DFT results

[PBEsol ΔSCF on r²SCAN+rVV10 geometries] α-cristobalite SiO₂(101) with 4.9 Q³ silanols/nm², surface O atom (bonded to Si; accepting an H bond from N, accepting 2 H bonds from O; 0.1 Å below the adsorbate-free surface's top heavy atom) beside reacted Ta(NtBu)(NMe2)3 (turned into C10H29N4Ta (with H2 from the slab, on O)), θ = 0.61 nm⁻² (remark: its lab check passed, but had no case like this; other products may be lower): core-level O 1s binding energy (from the vacuum level of the adsorbate-free surface, calibrated to one measured line) = 535.44 eV, core-level O 1s binding-energy shift (relative to the substrate's own line) = -2.50 eV